Simulation summary

Formula & System & Method & Conduction band minimum below the vacuum level [eV] \\
\hline
WTe2 & isolated sheet, bilayer, 0° twist, Te atop Te & SCAN & 3.58 \\